Simulation summary

With r2SCAN+U, we obtain for CuF2 (Cmmm) a magnetic moment of 0.00 μB per atom.
With r2SCAN, we obtain for Y3NbFe8 (R3m) a magnetic moment of 1.18 μB per atom.
Calculations on Rb2AmO4 (I4/mmm) with r2SCAN yield a magnetic moment of 0.00 μB per atom.
With r2SCAN+U, we obtain for SrCaMn2O6 (Pmc21) a magnetic moment of 0.00 μB per atom.
Calculations on Cs2VBr5 (I4mm) with r2SCAN+U+rVV10 yield a magnetic moment of 0.25 μB per atom.
Calculations on Al2CrS4 (Fd-3m) with r2SCAN yield a magnetic moment of 0.57 μB per atom.
With r2SCAN+rVV10, we obtain for Tl3Ce3VSe8 (R-3m) a magnetic moment of 0.27 μB per atom.
Calculations on Ca6P2N (P21/c) with r2SCAN+rVV10 yield a magnetic moment of 0.11 μB per atom.